Compound & Space group & System & Method & Calculated lowest direct bandgap [eV] & measured \\
\hline
CsGeB3O7 & Pna21 & on the r2SCAN structure & HSE06 & 6.72 & band gap = 5.76 eV \\